Computed values

Calculations on a vacancy–O defect pair (V_{Al}–Oᵢ) in cubic Zr₃Al (Pm-3m, no. 221) with r²SCAN (remark: not checked against measurements) yield a formation energy relative to that of O's most stable site (extreme Zr-rich limit, where a native defect costs no energy) of 1.64 eV, a formation energy relative to that of O's most stable site (extreme Al-rich limit, where a native defect costs no energy) of 2.93 eV and a formation energy relative to that of O's most stable site (chemical potentials midway between their two extremes) of 2.29 eV. With GGA-PBEsol, we obtain for O substituting for Co in an off-center position in cubic CoSi₂ (Fm-3m, no. 225) (remark: not checked against measurements) a formation energy relative to that of O's most stable site (extreme Co-rich limit, where a native defect costs no energy) of 0.20 eV. Calculations on a vacancy–O defect pair (V_{Nb}–Oᵢ) in cubic Nb (Im-3m, no. 229) with RPBE (remark: not checked against measurements) yield a formation energy relative to that of O's most stable site of 1.88 eV. With GGA-PBEsol, we obtain for off-center O on Ni's site in Ni2Si (Pnma) (the 4c Ni site whose nearest neighbor is Si at 2.29 Å) (remark: not checked against measurements) a formation energy relative to that of O's most stable site (extreme Ni-rich limit, where a native defect costs no energy) of 0.42 eV.